Computed values

| Formula | Space group | Case | Functional | Result |
|---|---|---|---|---|
| TiSi3O8 | Immm | - | r²SCAN | m_e* 1.62 m_0 |
| Mg2HgZn2Te5 | R3m | (11-20) face, 4.5-Å-thick slab | GGA-PBE | electron affinity (EA) 3.42 eV |
| W2MoN3 | P-6m2 | Ti atom occupying a W lattice site, site fraction 1/8 | r²SCAN | DOS near E_F (about ±0.4 eV) 0.400 states/eV per atom |
| low-temperature LaIr2Si2 | - | - | vdW-DF-cx | DOS near E_F (about ±0.2 eV) 0.375 states/eV per atom |